Simulation summary

| Crystal | Symmetry | Case | Functional | Remark | C–B distance to the 4 nearest B neighbors [angstrom] | Harmonic carbon–boron stretch constant for the 4 closest boron atoms [eV/Å²] |
|---|---|---|---|---|---|---|
| cubic boron monoarsenide | No. 216 | C-on-As substitution, net charge -1 e | DFT-HSE06 | from a small supercell, whose images affect the defect strongly | 1.72 | 5.8 |